DFT results

Task: estimate the optB88-vdW//r²SCAN+rVV10 result for bis(ethylcyclopentadienyl)ruthenium adsorbed on a full inhibitor layer of butanal (bound by butanal → C4H7O* + ½ H2; 4.0 per nm²) on bare tungsten(110) (in-plane cell area 1.48 nm²) (remark: not checked against measurements).
Answer: molecular adsorption energy (negative if bound) -0.88 eV

Task: estimate the rev-vdW-DF2//r²SCAN+rVV10 result for Mo(CO)6 adsorbed on a full inhibitor layer of CF3COOH (bound by CF3COOH + OH* → C2O2F3* + H2O; 3.4 per nm²), less one molecule per cell, on amorphous SiO2 with 4.1 OH per nm² (1.45 nm² cell) (remark: not checked against measurements; one patch of a glass that a learned potential made; the slab has a lower form).
Answer: molecular adsorption energy (negative if bound) -0.50 eV

Task: estimate the r²SCAN+rVV10 result for dicarbonyl(cyclopentadienyl)cobalt adsorbed on a full inhibitor layer of (dimethylamino)trimethylsilane (bound by SiMe3(NMe2) → SiC5H14N* + ½ H2; 1.9 per nm²) on bare Ru(0001) (1.57 nm² cell) (remark: not checked against measurements; it binds more strongly between the inhibitors).
Answer: molecular adsorption energy (negative if bound) -0.43 eV

Task: estimate the r²SCAN+rVV10 result for (cyclopentadienyl)tris(dimethylamido)hafnium adsorbed on β-Si3N4(0001) with 6.0 OH and 6.0 NH per nm² (1.50 nm² cell) (remark: not checked against measurements; the slab has a lower form).
Answer: molecular adsorption energy (negative if bound) -0.75 eV